Computed values

Calculations on a neutral silicon monovacancy (site 2 of 3) in Zr2Pt3NiSi4 (P-4m2, tetragonal) (supercell size: 40 atoms, reference: pure elements) with DFT-HSE06 (remark: doubtful: it includes the strain energy of another functional's geometry) yield a formation energy of 2.16 eV.

With BEEF-vdW, we obtain for a neutral Au vacancy (next to 1 Ag and 6 Ba) in Ba6PdAu2Ag (R3) (30-atom cell, from the pure elements) (remark: doubtful: it includes the strain energy of another functional's geometry) a formation energy of 1.65 eV.

Calculations on a neutral hafnium monovacancy in Hf2Zr2Al3 (Cmmm, orthorhombic) (supercell size: 28 atoms, reference: pure elements) with DFT-PBEsol yield a formation energy of 2.37 eV.

With DFT-r2SCAN, we obtain for a neutral Hf-on-Cr antisite in Hf2ZrCr2N5 (R-3m) (40-atom cell, from the pure elements) a formation energy of -2.48 eV.

Calculations on a neutral fluorine self-interstitial in FrOsF6 (R-3, rhombohedral) (supercell size: 24 atoms, reference: pure elements) with DFT-HSE06 (remark: doubtful: it includes the strain energy of another functional's geometry) yield a formation energy of 1.26 eV.

With DFT-r2SCAN, we obtain for a neutral vanadium-on-cobalt antisite defect (4-fold site) in Co4NiVS8 (R3m, rhombohedral) (supercell size: 28 atoms, reference: pure elements) (remark: doubtful) a formation energy of -0.70 eV.

Calculations on a neutral titanium monovacancy (site 2 of 3) in Ti5TaC5 (P-1, triclinic) (supercell size: 33 atoms, reference: pure elements) with DFT-HSE06 (remark: doubtful: it includes the strain energy of another functional's geometry) yield a formation energy of 7.40 eV.

Calculations on a neutral zinc-on-boron antisite defect in LaIr2Zn2B (P4/mmm, tetragonal) (supercell size: 24 atoms, reference: pure elements) with DFT-PBEsol yield a formation energy of 2.24 eV.